ωB97M-V//ωB97X-D3(BJ) run on dissociative electron ionisation of an isolated SeBr₃ molecule giving neutral SeBr₂, Br⁺ and 2 outgoing electrons (remark: not checked against measurements) finished: thermochemical onset at 0 K = 12.25 eV
PBEsol run on half-Heusler NiZnSb, r2SCAN-optimized geometry finished: average carrier speed at the Fermi level = 8.88 ×10⁵ m/s
r²SCAN+rVV10 run on one W atom on free-standing monolayer 1H-WSe2 with a vacancy of one W and three of its Se neighbours (cut from the upper face), at the saddle point for penetration through the sheet finished: sheet distortion energy (E_dist) = 2.11 eV
PBEsol on HSE06 geometries run on monoclinic HfO2 (space group P21/c), Cu on Hf's site, charge -2, spin 1/2, about C1 symmetry, nucleus: Cu with 4 O at 1.91 to 2.11 Å, part of the defect and with the most spin finished: ∫(ρ↑ − ρ↓) dV over the atom's Voronoi cell = 0.598 electrons
r2SCAN run on non-crystalline In–Ga–Zn oxide with [In]:[Ga]:[Zn] = 1:4:1, 102 O atoms, non-defective cell, melt-quench realization 2 (remark: not checked against measurements; a learned potential made the glass) finished: mean O 1s core-level binding-energy shift in the initial-state approximation for the 19 sites coordinated by 2 Ga and 1 Zn, referenced to the mean of all O sites = -0.14 eV, mean O 1s core-level binding-energy shift in the initial-state approximation for the 4 sites coordinated by 2 Ga and 2 Zn, referenced to the mean of all O sites = 0.30 eV, initial-state O 1s core-level shift (CLS) from the mean binding energy of all O sites, averaged over the 21 with 3 Ga nearest neighbours = 0.10 eV, mean O 1s core-level binding-energy shift in the initial-state approximation for the 3 sites coordinated by 3 Ga and 1 Zn, referenced to the mean of all O sites = 0.79 eV, initial-state O 1s core-level shift (CLS) from the mean binding energy of all O sites, averaged over the 4 with 4 Ga nearest neighbours = 0.07 eV, mean O 1s core-level binding-energy shift in the initial-state approximation for the 7 sites coordinated by 2 In and 1 Ga, referenced to the mean of all O sites = -0.45 eV
ωB97X-D3(BJ) run on gaseous AlH3(OH2), name: aquatrihydridoaluminium finished: distance from the Al centre to the nearest ligand H atom = 1.589 Å, maximum centre-to-ligand Al–H distance = 1.600 Å, aluminum–oxygen distance = 2.037 Å, θ(H–Al–H) = 118 degrees, narrowest H–Al–O angle = 96 degrees, largest ∠H–Al–O = 103 degrees
PBEsol on HSE06 geometries run on 4H-silicon carbide, (B_C–Cᵢ) defect complex, 4H polytype, charge 0, spin 1/2, on the quasi-cubic site of C, about Cs symmetry, nucleus: C with 1 B at 1.39 Å and 2 Si at 1.77 Å, with the most spin (remark: this charge is never the stable one) finished: carbon-13 contact hyperfine coupling = 44.5 MHz, ¹³C anisotropic hyperfine parameter b (A∥ = a + 2b) = 36.2 MHz, ∫(ρ↑ − ρ↓) dV over the atom's Voronoi cell = 0.375 electrons
optB88-vdW//rev-vdW-DF2 run on Al(dmap)(CH3) adsorbed on Al-terminated θ-CuAl2(001) precovered with 10.9 O per nm², 1.83 nm² cell, dmap: 1-dimethylamino-2-propoxide (remark: the same calculation in rev-vdW-DF2 missed its lab check on clean surfaces; the surface itself rearranges; the layer rearranges into a lower form than its reference; the clean surface's cell may differ in width) finished: shift in adsorption energy vs. the clean surface (positive if weaker) = -1.17 eV
binary-encounter-Bethe (BEB) theory on Hartree-Fock orbitals with an ωB97M-V threshold run on gaseous CH3CHFCH3, name: 2-fluoropropane (remark: its ionization threshold is unsure) finished: total electron-impact ionization cross section at the peak = 8.51 Å²
harmonic transition-state theory on optB88-vdW//rev-vdW-DF2 run on SiI₂OC(CH₃)(CHC(CH₃)(O))* → acac* + SiI₂* on Ni/Si-terminated NiSi(111), acac: acetylacetonate (remark: the same calculation in rev-vdW-DF2 missed its lab check on barriers; the surface itself rearranges; a bond is so stretched that an adsorbate may be little more than its pieces) finished: log10 of the backward rate constant in site⁻¹ s⁻¹ at 300 °C and unit coverages = 4.1
PBE0-D3(BJ) run on gaseous [Pb(NMe2)2]2 finished: magnitude of the dipole moment = 0.42 D, HOMO level = -5.24 eV, calculated ε_LUMO − ε_HOMO = 4.28 eV, vibrational zero-point energy = 854.6 kJ/mol, S°(298 K) = 660 J/(mol K), harmonic vibrational frequency of the most intense IR band = 2913 cm-1
PBEsol run on SrAg₂Ge₂ (space group I4/mmm), r2SCAN-optimized geometry finished: (ρ₀λ)_a, constant mean free path = 18.9 ×10⁻¹⁶ Ω m², product of bulk resistivity and electron mean free path for current along c, with constant mean free path = 11.4 ×10⁻¹⁶ Ω m², ρλ product (constant mean free path, from the direction-averaged conductivity) = 15.5 ×10⁻¹⁶ Ω m²
DD-PBE0 on r²SCAN+rVV10 geometries run on perovskite-phase SrTiO₃ with Ca occupying 4 of the Sr sites in 8 formula units, one quasi-random cell, (001) film at 0% biaxial strain, space group Pm (remark: not checked against measurements; for one orientation of the dopants) finished: calculated E_g = 3.57 eV
HISS run on bixbyite indium(III) oxide, S_O, N↑ − N↓ equivalent to 1 μB at q = +1 and 0 μB at q = 0 (remark: one charge is never the lowest (negative U); such values missed their lab check) finished: E_em for electron capture at q = +1 (vertical, if radiative) = 0.61 eV, Franck-Condon photoionization energy for electron release from charge 0 = 3.19 eV
TASK on r²SCAN geometries run on SiGe (F-43m) with Tl replacing 1.56% of the Ge atoms (3.7×10²⁰ cm⁻³), atomically ordered alloy, neutral dopants on a regular lattice, r2SCAN cell of the dopant-free crystal, SOC off (remark: not checked against measurements) finished: VBM energy of the doped crystal relative to the pristine VBM, after alignment at the host cores = 0.144 eV, spectral weight retained by the valence band edge = 85 %, Tl contribution to the valence band maximum = 5.8 %, E_C(doped) − E_C(undoped) with the host cores aligned = 0.028 eV, fraction of spectral weight preserved at the conduction band edge = 99 %, Tl contribution to the conduction band minimum = 0.6 %
r²SCAN+rVV10 run on a free-standing (11-20) film of 10 cation layers cut from wurtzite (P63mc) ZnO, with 1 × (O replaced by NH) on each face per 29 Å² cell (remark: not checked against measurements; sensitive to the arrangement of H; the k-mesh can miss a band edge) finished: mean electron affinity χ of the two faces, referenced to the bulk conduction band minimum = 4.22 eV
r²SCAN+rVV10 run on otherwise H-covered Si(001) with a (2×1) reconstruction, reaction SiCl4(g) → SiCl3* + Cl* (dissociative adsorption; SiCl3 goes to the Ge atom and Cl to the Si atom) at the two atoms of one dimer (bare Si and bare Ge), A = 2.36 nm² per surface cell finished: length of the newly formed Si-Ge bond in the product = 2.38 Å, length of the newly formed Cl-Si bond in the product = 2.08 Å
scalar-relativistic ωB97M-V run on an isolated pair of neutral Ru and Os atoms, lowest electronic state found, relative to the separate atoms (remark: not checked against measurements; lacks spin-orbit coupling, which matters here) finished: interaction energy ΔE_int at 1.1 Å = 139.2 eV, interaction energy ΔE_int at 1.2 Å = 82.32 eV, interaction energy ΔE_int at 1.3 Å = 47.48 eV, interaction energy ΔE_int at 1.4 Å = 26.30 eV, interaction energy ΔE_int at 1.5 Å = 13.62 eV, interaction energy ΔE_int at 1.6 Å = 6.046 eV
r²SCAN ΔSCF on r²SCAN+rVV10 geometries run on OH/H-terminated Si(100)-(2×1) (one of each per dimer, all OH on the same side of the dimer row), C atom (in C7H6O; bonded to H, O and C, and to Si of the surface) of reacted benzaldehyde (inserted into a surface Si-Si bond), at a coverage of 0.85/nm² (remark: its lab check passed, but had no case like this; other products may be lower) finished: BE(C 1s) relative to E_vac of the surface prior to adsorption (single-line experimental calibration) = 290.17 eV
LDA run on polar o-Hf₀.₅Zr₀.₅O₂ with 3.12% of the cations replaced by Zn and 1.56% of the O sites left vacant as compensation, film orientation (111), 0% biaxial strain, Zr₁₆Hf₁₅ZnO₆₃ simulation cell, one quasi-random structure (remark: not checked against measurements) finished: mean static dielectric constant at fixed strain = 23.1, through-thickness static dielectric constant at fixed strain = 23.1, mean optical dielectric constant = 5.29, ε_a at fixed strain (static, long axis) = 20.0, κ along b (static, fixed strain) = 24.8, clamped static relative permittivity along the polar axis c = 24.3
LAK on r²SCAN geometries run on a-InZnO (In:Zn = 1:1), O atom (bonded to 1 In and 3 Zn; 3.10 Å from the defect) at an O vacancy holding one H (charge +1; as H on metal; the missing O was bonded to 1 In and 3 Zn; nearest metals Zn at 1.9 Å, In at 1.9 Å, Zn at 2.1 Å, Zn at 2.6 Å and Zn at 3.3 Å) (remark: such values missed their lab check; a learned potential made the glass) finished: C_Q (e²qQ/h) of ¹⁷O = -1.30 MHz
r²SCAN + a Boltzmann size-effect model run on Li₂PdAl (space group F4̄3m), monocrystalline with (001) top facet, current flow along [110], zero surface specularity (remark: not checked against measurements; its bulk resistivity comes from a calculation that missed its lab check) finished: line resistivity at 295 K (5 nm CD, aspect ratio 1) = 23.8 uOhm cm, line resistivity at 295 K (10 nm CD, aspect ratio 1) = 15.4 uOhm cm, line resistivity at 295 K (20 nm CD, aspect ratio 1) = 11.2 uOhm cm
r²SCAN + T-matrix and Boltzmann transport run on zinc-blende aluminum arsenide, In_Al, neutral, defect concentration 1 × 10²⁰ cm⁻³ (remark: this method missed its lab check) finished: mean defect-induced phonon scattering rate at 0.5 THz = 0.025 ns⁻¹, mean defect-induced phonon scattering rate at 1 THz = 0.65 ns⁻¹, mean defect-induced phonon scattering rate at 1.5 THz = 10 ns⁻¹, mean defect-induced phonon scattering rate at 2 THz = 170 ns⁻¹, mean defect-induced phonon scattering rate at 3 THz = 49 ns⁻¹, mean defect-induced phonon scattering rate at 4 THz = 40 ns⁻¹
r²SCAN+rVV10 run on amorphous SiO₂ with 4.1 OH/nm², reaction EtOH → OEt* + H* (by O-H scission, opening one of the surface's Si-O bonds; EtOH = ethanol), A = 1.45 nm² per cell (remark: not checked against measurements; one patch of a glass that a learned potential made; the slab has a lower form) finished: energy of the adsorbed products relative to the separated reactants = -0.85 eV
HSE06+rVV10 on r²SCAN+rVV10 geometries run on one Mn atom on free-standing monolayer 1T-SnS2 with two S vacancies, one in each face and as close as they can be (remark: not checked against measurements; a lower state that displaces an atom of the sheet isn't counted) finished: E_b for penetration through the sheet, from the most stable site = 2.25 eV
RPBE//r²SCAN+rVV10 run on Mo(110) whose terrace holds 0.9 Cl atoms per nm², etch step *MoOCl2 + *Cl → MoOCl3(g) (the Mo is an adatom, and takes Cl from the terrace), surface area of 1.12 nm² per cell (remark: not checked against measurements; the open-shell product is less sure) finished: E_rxn to the isolated products = 3.66 eV
rev-vdW-DF2 run on reaction Ir(CH2CHCH2)3(g) → Ir(s) + 21/4 C(s) + 15/4 CH4(g) (remark: this method missed its lab check, putting depositions too far uphill) finished: electronic energy of reaction = -5.59 eV, Gibbs free energy of reaction at 200 °C and 1 bar partial pressure of each gas = -7.32 eV, Gibbs free energy of reaction at 300 °C and 1 bar partial pressure of each gas = -7.64 eV, Gibbs free energy of reaction at 400 °C and 1 bar partial pressure of each gas = -7.96 eV
RPBE ΔSCF on r²SCAN+rVV10 geometries run on clean RuAl(110), surface Ru atom (bonded to H, 6 Al and 4 Ru; level with the adsorbate-free surface's top heavy atom) beside reacted RuCp2 (split into C10H9Ru (on Al and Ru) and H (on Ru)), at a coverage of 1.00/nm² (remark: its lab check passed, but had no case like this; its calibration, in a metal, may not carry over; other products may be lower) finished: Ru 3d5/2 BE (vs. E_F, one-point calibration to experiment) = 278.63 eV
scalar-relativistic r²SCAN run on Ag–Sn pair (neutral atoms, isolated), lowest-energy spin-unrestricted solution found (remark: spin-contaminated, so the true ground state's may differ) finished: number of excess majority-spin electrons at a distance of 0.5 Å = 1
PBEsol run on hydroxylated α-Al2O3(0001), with 15.3 bridging OH per nm², band of the antisymmetric Mo-F stretch of F bonded to Mo (mixed with the bend of OH bonded to two Al; the lower in wavenumber of 2 such; one mode per cell) at the reacting site after the step O-H* + MoF6 → O-MoF5* + HF, 1.4 nm² cell (remark: the product may have lower forms) finished: mean length of the bonds involved in the stretch = 1.884 Å
RPBE run on diamond-cubic germanium (space group Fd3̄m), (Ga_Ge–P_Ge) defect complex, at the measured lattice, charge 0, C3v symmetry, local vibrational mode: the highest of 2, 2-fold degenerate finished: vibrational wavenumber in the harmonic approximation using a cell with 64 sites and a single k point = 344 cm-1
harmonic transition-state theory on RPBE//rev-vdW-DF2 run on TaN(101̄1) surface reaction Ta(NH₃)Br* → Ta(NH₃)* + Br* (ε phase, N-terminated slab) finished: base-10 logarithm of the forward reaction rate constant in s⁻¹ at 200 °C = 9.7, base-10 logarithm of the forward reaction rate constant in s⁻¹ at 300 °C = 10.3, base-10 logarithm of the forward reaction rate constant in s⁻¹ at 400 °C = 10.7, log10 of the backward rate constant in site⁻¹ s⁻¹ at 300 °C and unit coverages = 11.5